Calculated properties

crystal, symmetry, system, theory, remark, result
rhombohedral O12 Sc6 W1, "R3̄, #148", -, LAK, -, calculated VBM–CBM gap 3.94 eV
antiperovskite Er₃InC, -, -, LDA (VWN), not the ground state, magnetic moment per atom 1.69 μB/atom
rhombohedral Mn1 O3 Zr1, "R3̄, #148", -, HSE, without LO-TO splitting, ω_max(Γ) 649 cm⁻¹
monoclinic ordered Sn₀.₁Si₀.₃Ge₀.₆, "Cm, #8", +2.25% shear strain between [010] and [100], SevenNet-0 (machine-learned potential), -, frequency of the lowest Γ-point optical mode (negative values denote imaginary frequencies) 58.92 cm⁻¹
tetragonal Cd5 In2 S8, "I4̄m2, #119", -, GGA-PBEsol, -, "elastic stiffness constant C33 57.84 GPa; elastic stiffness constant C44 26.15 GPa; highest zone-center phonon frequency of the computed cell 316.0 cm⁻¹; Poisson's ratio from the Hill-averaged bulk and shear moduli 0.332; speed of sound (longitudinal, polycrystalline) 3.814 km/s; polycrystalline transverse sound velocity 1.912 km/s"
monoclinic Mg1 Pb2 Sn1 Te4, "P2/m, #10", -, HSE, -, calculated VBM–CBM gap 0.41 eV
triclinic Bi5 O12 Sb1 W1, "P1, #1", +1.5% biaxial strain in the (010) plane, HSE, -, calculated VBM–CBM gap 3.30 eV
monoclinic Hg1 Mg1 O3 Zn1, "P2/m, #10", -, r2SCAN+D3(BJ)-ATM, -, mean atomic volume 11.8 Å3/atom
tetragonal Ga1 Sc2, "I4/mmm, #139", -, MACE-MPA-0 (machine-learned potential), -, E_form -0.41 eV per atom
cubic Ag1 Cu4 Sn1, "F4̄3m, #216", -, HSE, -, density of states within about 0.2 eV of the Fermi energy 0.346 states/eV per atom
pyrite-type SiN₂, -, -, PET-OMAD-S (machine-learned potential), -, "speed of sound (longitudinal, polycrystalline) 13.66 km/s; polycrystalline transverse sound velocity 8.940 km/s; Debye temperature from elastic constants 1501 K"
tetragonal Ge1 Mn2 Te4, "I4̄2m, #121", -, r²SCAN, doubtful: it relaxed to a cell whose proportions differ from the given one's by over 8%, magnetic moment per atom 0.00 μB/atom
monoclinic B3 In1 P4, "Cm, #8", -, DFT-LDA, doubtful: it includes the strain energy of another functional's geometry, E_form -0.06 eV per atom
Al2AsSb, I-42d, -, TASK, doubtful, average electron effective mass 0.32 mₑ
Y2GeS, R-3m, -, PET-OMat-S (machine-learned potential), -, frequency of the lowest Γ-point optical mode (negative values denote imaginary frequencies) 123.8 cm⁻¹
KAgPCl6, C2, -, WC, -, density of states within about 0.2 eV of the Fermi energy 0.345 states/eV per atom
monoclinic Nb1 O8 P2 Pb1, "C2/m, #12", on the lattice of BaNbP2O8, GGA-PBEsol, -, frequency of the lowest Γ-point optical mode (negative values denote imaginary frequencies) -50.45 cm⁻¹
Hf5Au, P4/mmm, -, PBEsol+SOC, -, density of states within about 0.2 eV of the Fermi energy 1.085 states/eV per atom
tetragonal Ag1 O1 Se1 Y1, "P4/nmm, #129", -, MS-PBEl, -, mean atomic volume 18.4 Å3/atom
HfAl2Mn3, P4/mmm, +3.6% shear strain between [100] and [001], r²SCAN, -, density of states within about 0.2 eV of the Fermi energy 0.624 states/eV per atom; spin polarization around the Fermi energy -32.08 %; maximum site-projected spin moment 3.455 Bohr magnetons; E_strain 6.817 meV per atom; shear stress component 3.936 GPa
FeO, Cmc21, on the lattice of MnO, HSE12s, doubtful: it relaxed to a cell whose proportions differ from the given one's by over 8%, magnetic moment per atom 0.00 μB/atom
Y2ScZn3, P4/mmm, -, r²SCAN, -, phonon-limited basal-plane resistivity at 300 K 39.23 μΩ·cm; phonon-limited resistivity along the c axis at 300 K 52.52 μΩ·cm; λ_ep 0.477; electronic mean free path ℓ at 300 K 3.099 nm
CrCu8, I4/mmm, -, HSE, -, density of states within about 0.2 eV of the Fermi energy 0.226 states/eV per atom; spin polarization around the Fermi energy -18.80 %; maximum site-projected spin moment 3.898 Bohr magnetons
La4CuIn3, Pmm2, -, DFT-LDA, doubtful: it includes the strain energy of another functional's geometry, E_form -0.31 eV per atom
tetragonal In1 Ti3 Zn2, "P4/mmm, #123", -, GGA-PBEsol, -, frequency of the lowest Γ-point optical mode (negative values denote imaginary frequencies) 87.22 cm⁻¹
trigonal ordered HgSe₀.₅Te₀.₅, "P3m1, #156", +0.75% uniaxial strain along [1-100], Stillinger-Weber (force field), without LO-TO splitting, ω_max(Γ) 207 cm⁻¹
orthorhombic Al5 Mo1 Pt1 Ti1, "Pmm2, #25", -, HSE, -, density of states within about 0.2 eV of the Fermi energy 0.432 states/eV per atom
hexagonal Ba2 Ga3 Si1, "P6/mmm, #191", -3% biaxial strain in the (11-20) plane, GGA-PBEsol, -, density of states within about 0.4 eV of the Fermi energy 0.521 states/eV per atom; E_strain 16.75 meV per atom; half-trace of the in-plane stress tensor (compression negative) -3.514 GPa
tetragonal Ir1 Pt1 Sc1 Sn1, "I4̄m2, #119", -, HSE, -, density of states within about 0.2 eV of the Fermi energy 0.084 states/eV per atom
trigonal C5 Nb2 Ta2 W1, "P3m1, #156", -, GGA-PBEsol, -, mean atomic volume 11.1 Å3/atom
monoclinic P1 S1 Sb1 Se2, "Cm, #8", -, r2SCAN+D3(BJ), -, mean atomic volume 25.2 Å3/atom
rhombohedral Bi2 Se4 Sr3 Te2, "R3̄m, #166", on the lattice of Sr3Bi2S4Te2, rVV10, -, calculated VBM–CBM gap 0.71 eV